{"compound": "W3Ru2Ni", "space_group": "P4/mmm", "method": "PBEsol", "remark": "without LO-TO splitting", "top zone-centre optical mode [1/cm]": 231}
{"compound": "Tl₃Ga₅C₆", "space_group": "Pm", "method": "PET-MAD-S 1.6 (machine-learned potential)", "remark": "without LO-TO splitting", "top zone-centre optical mode [1/cm]": 655}
{"compound": "HfMo8", "space_group": "I4/mmm", "method": "PET-OMat-S (machine-learned potential)", "remark": "without LO-TO splitting", "top zone-centre optical mode [1/cm]": 266}
{"compound": "U2Ru3Al", "space_group": "P63/mmc", "method": "r2SCAN", "remark": "without LO-TO splitting", "top zone-centre optical mode [1/cm]": 432}